Computed values

GGA-PBEsol gives a 2D slab of ordered TaTe₁.₂₅S₀.₇₅ (remark: doubtful: the cell and its end members may not have kept one structure) an energy of mixing from TaS2 and TaTe2 as such sheets of -21.14 meV/atom.
HSE06 predicts that a sheet of SnO (Pmn21) (1 layer) has a calculated smallest direct gap of 3.679 eV. As measured, bulk SnO (P4/nmm) has a smallest direct gap of 2.5 eV.
GGA-PBE gives beta-tin nitride (0001) (P6₃/m, No. 176) (6.9 Å thick) (remark: doubtful: it includes the strain energy of another functional's geometry) a surface energy of 1.25 J/m2.
LDA gives ordered Ga₀.₅Al₀.₅P (112̄0) (P3m1, No. 156) (7.6 Å thick) an ionization energy of 5.85 eV.
GGA-PBE predicts that zinc replacing mercury in ordered Mg₀.₆₂₅Hg₀.₃₇₅ (P6₃/mcm, No. 193) (substitution level 1/12) (remark: doubtful) has a density of states within about 0.4 eV of the Fermi level of 0.316 states/eV per atom.
PET-MAD-S 1.6 (machine-learned potential) predicts that IrCuAl₂ (P4/mmm, No. 123) has an energy of formation of -0.64 eV/atom.
GGA-PBE predicts that TiSiC₂ (112̄0) (P3m1, No. 156) (6.5 Å thick) has a calculated band gap of 0.82 eV.
PBE+D3 predicts that the (100) face of Bi₂O₂S (bismuth oxysulfide) (I4/mmm, No. 139) (3.8 Å thick) has an electron affinity of 3.55 eV.
LDA gives zirconium replacing titanium in TiVSi₄ (C2, No. 5) (substitution level 1/6) (remark: doubtful: it includes the strain energy of another functional's geometry) a substitution energy of 0.15 eV.
GGA-PBEsol gives neutral interstitial oxygen in InGa₂Al₃N₆ (Cm, No. 8) (36-atom simulation cell) a calculated widest gap near the Fermi level of 1.974 eV and a calculated gap between filled and empty levels of 1.974 eV.
r²SCAN gives the (110) surface of rock-salt RbBr (Fm-3m) (14.9 Å film) a calculated smallest direct gap of 4.438 eV. When bulk RbBr (rocksalt, Fm-3m) is measured, the band gap is 7.4 eV.
GGA-PBEsol predicts that ordered In₀.₈Al₀.₂Sb (100) (Imm2, No. 44) (4.6 Å thick) has an ionization energy of 4.88 eV.
revPBE predicts that tantalum replacing hafnium (site 1 of 2) in Hf₂ZrTiO₈ (Pm, No. 6) (substitution level 1/4) has a net spin moment of the cell of 1 μB and a largest spin moment on one atom of 0.517 μB.
GGA-PBEsol predicts that LaPd₂Zn (101̄0) (P6₃/mmc, No. 194) (3.8 Å thick) has a density of states within about 0.2 eV of the Fermi level of 0.640 states/eV per atom.
GFN1-xTB (tight binding) predicts that Si₅CGe₄ (R3m, No. 160) has a density of states within about 0.4 eV of the Fermi level of 0.096 states/eV per atom.
GGA-PBE predicts that a neutral vacant tantalum site in HgTaO₃ (Pm3̄m, No. 221) (40-atom supercell, elemental reference states) has a defect formation energy of 8.30 eV.
GGA-PBEsol gives ordered W₀.₅Mo₀.₅N (100) (Imm2, No. 44) (7.1 Å thick) a work function of 4.51 eV.
PW91 gives zirconium replacing scandium (site 1 of 2) in YSc₂InN₄ (I4̄m2, No. 119) (substitution level 1/8) (remark: doubtful: it includes the strain energy of another functional's geometry) a substitution energy of 0.40 eV.
PBE+D3(BJ) predicts that rutile-type silica (110) (8.9 Å thick) has an ionization energy of 7.70 eV. In experiments on SiO2 (amorphous), the ionisation energy is 9.4 eV.
PET-MAD-S 1.6+D3(BJ) (machine-learned potential) predicts that a 2D slab of W₃S₅Se (Cm, No. 8) (1-layer slab) has a cleavage energy of 0.49 J/m2.
GGA-PBEsol predicts that the (010) face of MgSiP₂ (magnesium silicon phosphide) (Pna2₁, No. 33) (12.1 Å thick) has an ionization energy of 5.62 eV.
r²SCAN predicts that Se substituting for Sb in InAlNSb (R3m) (1 in 7) has a lattice constant a of 3.923 Å, a lattice constant c of 19.30 Å, a mean distance from the doped site to its 4 nearest neighbours of 2.566 Å and a change in volume per atom of -1.018 %.
GGA-PBE predicts that neutral interstitial hydrogen in Al₂Ir (P4/mmm, No. 123) (24-atom simulation cell) has a largest shift of a host atom of 0.172 Å.
GGA-PBE predicts that a neutral vacant silicon site in β-silicon nitride (28-atom simulation cell) (remark: doubtful: the moment doesn't fit the electron count, so bands are partly filled on this k-mesh) has a net spin moment of the cell of 3.895 μB and a largest spin moment on one atom of 0.346 μB.
PBE+D4 gives ordered Ga₀.₈Al₀.₂P (Imm2, No. 44) a hole mass (harmonic mean over directions) of 0.225 m_e.
GGA-PBEsol gives the (100) face of CuV₂O₆ (copper metavanadate) (P1̄, No. 2) (13.8 Å thick) a mean distance to the nearest neighbour of 1.717 Å, a distance between the film's outermost nuclei of 12.65 Å and a shortest distance between two atoms of 1.657 Å.
r²SCAN predicts that SnPtS₄ (C2/m, No. 12) has a calculated smallest direct gap of 1.532 eV.
HSE06@PBE gives the (110) surface of InAlSb2 (I-42d) (9.0 Å film) an ionization energy of 4.98 eV.
GGA-PBE predicts that zinc replacing copper in IrCuAl₄ (I422, No. 97) (substitution level 1/4) has a density of states within about 0.4 eV of the Fermi level of 0.406 states/eV per atom.
EAM (force field) gives Fe₂Pt₈Co₅Ni (I4̄2m, No. 121) a bulk modulus of 221 GPa.
GGA-PBEsol predicts that antimony replacing germanium in ilmenite-type manganese metagermanate (R3̄, No. 148) (substitution level 1/8) has a net spin moment of the cell of 0.926 μB and a largest spin moment on one atom of 3.933 μB.
WC predicts that BeFeCo₂ (Fm3̄m, No. 225) has a calculated band gap of 0.00 eV.